formula & case & method & remark & result \\
\hline
bcc W(100) roughened by a two-layer-high mound of about one monolayer of its own atoms & cell cross-section parallel to the surface: 161 Å² & r2SCAN + Boltzmann transport & this method missed its lab check; the bare face reconstructs in this cell & fraction of drift momentum lost in surface scattering, 1 - p (0 if specular) 0.875; excess resistivity × film thickness per surface, thick-film limit 17.02 μΩ cm nm \\
hcp Ru(0001) with a thin Si3N4 capping layer generated by melt-quench & surface cell of 101 Å², layer of 48 atoms/nm², ensemble average over 2 samples & LAK + Boltzmann transport & the same calculation in r2SCAN missed its lab check; a learned potential made the layer & fraction of drift momentum lost in surface scattering, 1 - p (0 if specular) 0.796; excess resistivity × film thickness per surface, thick-film limit 5.71 μΩ cm nm \\
RhAl(110) (CsCl structure type) covered by a thin melt-quenched Si3N4 overlayer & surface cell of 100 Å², layer of 49 atoms/nm², ensemble average over 2 samples & PBEsol + Boltzmann transport & the same calculation in r2SCAN missed its lab check on pure metals; a learned potential made the layer; a wider cell would probably scatter more & fraction of drift momentum lost in surface scattering, 1 - p (0 if specular) 0.589; direction-averaged (ρ − ρ_bulk)·d per surface of a thick film 16.31 μΩ cm nm; one surface's contribution to (ρ − ρ0)d in a thick film with current along [001] 20.64 μΩ cm nm; one surface's contribution to (ρ − ρ0)d in a thick film with current along [1-10] 11.96 μΩ cm nm \\
bcc Mo(100) roughened by a half-monolayer strip of its own atoms between two straight steps & steps about 12.6 Å apart, 79 Å² surface cell & PBEsol + Boltzmann transport & the same calculation in r2SCAN missed its lab check; the bare face reconstructs in a wider cell & fraction of drift momentum lost in surface scattering, 1 - p (0 if specular) 0.778; direction-averaged (ρ − ρ_bulk)·d per surface of a thick film 9.53 μΩ cm nm; product of film thickness and extra resistivity from each surface of a thick film, in the [001] direction along the step edges 9.32 μΩ cm nm; thick-film resistivity increase times thickness per surface for current along [010], perpendicular to the steps 9.74 μΩ cm nm \\